When the BaMn₂P₂(101) surface (I4/mmm, No. 139) (terminated by P over Mn, from the bulk band edges) is calculated with HSE, the conduction band minimum below the vacuum level is 3.9 eV.

We ran r²SCAN on the (100) surface of TiNb5Ir2 (P-4m2) (ending in Nb2Ir over Nb) and found that its E_vac − EF is 4.4 eV.

When a Cr(Cu) center in tetragonal chalcocite (Cu₂S) is calculated with r2SCAN with HSE06 band edges, the E_ZPL (hole capture, initial charge 0) is 0.96 eV, the E_rel (h⁺ capture at q = 0) is 0.09 eV, the luminescence band maximum for radiative capture of a hole by the defect with charge 0 is 0.87 eV and the emission FWHM at 300 K for hole capture in charge state 0 is 0.16 eV.

When a vacancy of Cd next to a vacancy of Cd in zinc-blende CdTe (F-43m) is calculated with r²SCAN (remark: v_Cd–v_Cd(0) can rearrange into a lower defect; the host may rearrange around v_Cd–v_Cd(0); v_Cd–v_Cd can rearrange into a lower defect), the (0/2-) CTL above the VBM is 0.49 eV.

We ran r2SCAN+U on the β-CoSO₄(110) surface (terminated by O over O) and found that its energy of filled surface states above the top of the valence band is 0.38 eV, its empty surface state depth below EC is 0.49 eV and its directionally averaged tensile surface stress is 0.9 N/m.

When interstitial H in Mg2Cd2TeSe3 (C2) (in the growth that favours it most) is calculated with r2SCAN+rVV10 with HSE06 band edges, the defect formation enthalpy with the Fermi energy at midgap is 1.70 eV.

When a Zn(In) center in YMgInS₄ (Imma, No. 74) is calculated with r2SCAN with HSE06 band edges, the (+/0) CTL above the VBM is 0.38 eV, the (+/0) CTL below the CBM is 1.34 eV, the (0/-) CTL above the VBM is 0.55 eV and the (0/-) CTL below the CBM is 1.17 eV.

When a dilute Al solute in GdRu2SiC (Cmcm) is calculated with r²SCAN (remark: it replaces Si; with a chemical potential of -2.25 eV for the replaced atom), the enthalpy of dissolution of the solute from its elemental form is -1.25 eV.